Simulation summary

* Ga DB backed by three N atoms near the interface of SiO2 with the polar faces of GaN, 0.7 Å into the GaN from interface 1, the Ga face, (0001), of GaN against SiO2, total charge 0, reaction: Ga-H + HF → Ga-F + H2: HSE06 (remark: one path at one site in one model; the H2 is bound to the site; an end point may not be fully relaxed; more than one step, with one saddle converged; not checked against measurements) energy barrier from the initial state to the transition state 0.30 eV
* Si(110) surface covered with SiO2, Si dangling bond (backed by three Si, a centre of the Pb family) near the interface, 0.7 Å into the Si from interface 2, total charge 0, reaction: Si• + HF → Si-F + H: HISS (remark: one path at one site in one model; the released atom ends up bonded, not free; an end point may not be fully relaxed; more than one step, with one saddle converged; the path dips below its start; not checked against measurements) energy barrier from the initial state to the transition state 0.89 eV
* O vacancy near the amorphous Al2O3/amorphous InGaZn4O7 interface, 0.4 Å into the amorphous Al2O3 from interface 2, total charge +2, reaction: H in the O vacancy + H on a nearby anion → the vacancy + H2: HSE06 (remark: one path at one site in one model; more than one step, with one saddle converged; not checked against measurements) energy barrier from the initial state to the transition state 0.88 eV, barrier height for the reverse reaction 0.12 eV
* an As dangling bond (backed by one Al, one Ga and one In) near the interface of Al2O3 on As-terminated In0.5Ga0.5As(001), 1.0 Å into the In0.5Ga0.5As from interface 2, the lower As-terminated (001) face of In0.5Ga0.5As against Al2O3, total charge +1, reaction: As-H + H on an anion → bare As + H2: HSE06 (remark: one path at one site in one model; the bonds that change differ from those named; an end point may not be fully relaxed; more than one step, with one saddle converged; the path dips below its start; a lower spin state wasn't relaxed; not checked against measurements) energy barrier from the initial state to the transition state 1.33 eV
* Ge DB with Ge_2O backbonding near the Al2O3/Ge(001) interface, 0.3 Å into the Ge from interface 2, the lower (001) face of Ge against Al2O3, total charge 0, reaction: Ge• + H2 → Ge-H + H: r2SCAN+rVV10 (remark: one path at one site in one model; the released atom ends up bonded, not free; an end point may not be fully relaxed; more than one step, with one saddle converged; the path dips below its start; not checked against measurements) energy barrier from the initial state to the transition state 0.92 eV
* near-interface V_O for SiO2 on the polar c-plane faces of 4H-SiC, 0.4 Å into the amorphous SiO2 from interface 2, the C face, (000-1), of 4H-SiC against SiO2, total charge 0, reaction: Si-C + H2O → Si-OH + H-C: RPBE (remark: one path at one site in one model; not checked against measurements) energy barrier from the initial state to the transition state 0.18 eV, barrier height for the reverse reaction 3.12 eV, reaction energy -2.94 eV
* O vacancy near the amorphous HfO2/amorphous InGaZnO4 interface, 1.5 Å into the amorphous HfO2 from interface 2, total charge 0, reaction: the O vacancy + H2 → 2 H on its cations: RPBE (remark: one path at one site in one model; the reactants have a lower arrangement; not checked against measurements) energy barrier from the initial state to the transition state 0.47 eV, reaction energy -0.40 eV
* Si dangling bond backed by two Si and one Ge near the interface of the HfO2/SiO2 stack on Si0.75Ge0.25(001) strained to Si, 0.4 Å into the Si0.75Ge0.25 from interface 1, the upper (001) face of Si0.75Ge0.25 against SiO2, total charge 0, reaction: among the atoms of Si• + HF, a step that breaks Ge-Si, Hf-F and O-H and forms Si-F and Si-H: r2SCAN+rVV10 (remark: one path at one site in one model; a more direct path may be much lower; not checked against measurements) energy barrier from the initial state to the transition state 2.88 eV, barrier height for the reverse reaction 2.07 eV